Cu2In in No. 139 by MACE-MPA-0 (machine-learned potential) -> formation energy from the elements 0.04 eV atom⁻¹ [observed: Cu2In (η, P63/mmc): formation enthalpy = -24 kJ/mol]
MgSF in C2/m by RPA@r2SCAN -> formation energy from the elements -2.36 eV atom⁻¹
K2RbTlI4 in P2/m by rSCAN (remark: doubtful: it includes the strain energy of another functional's geometry) -> formation energy from the elements -1.56 eV atom⁻¹
MoCu4 in No. 139 by DFT-PBEsol -> formation energy from the elements 0.09 eV atom⁻¹
Cu2MgGeTe4 in No. 121 by MS2 (remark: doubtful: it includes the strain energy of another functional's geometry) -> formation energy from the elements -0.26 eV atom⁻¹
rubidium dibromoiodide in No. 166 by AM05 -> formation energy from the elements -1.27 eV atom⁻¹
PoTeCl2 in No. 12 by HSE06+D3(BJ) -> formation energy from the elements -0.46 eV atom⁻¹
Mg2Pd2Al in Immm by DFT-PBEsol -> formation energy from the elements -0.64 eV atom⁻¹